Calculated properties

| Formula | Symmetry | Functional | BSE absorption cross-section at the first C K-edge peak [Mb] |
|---|---|---|---|
| AlSiCN | P3m1 | the Bethe-Salpeter equation for an X-ray absorption spectrum (on r2SCAN's bands) | 2.50 |
| Al<sub>4</sub>C<sub>2</sub>SeS | I-4 | the Bethe-Salpeter equation for an X-ray absorption spectrum (on r2SCAN's bands) | 3.00 |
| Sm<sub>2</sub>(CN<sub>2</sub>)<sub>3</sub> | C2/m | the Bethe-Salpeter equation for an X-ray absorption spectrum (on r2SCAN's bands) | 12.3 |